Task: estimate the HSE06 hybrid DFT result for BaAgBi (P6_3/mmc, No. 194).
Answer: calculated Eg 0.00 eV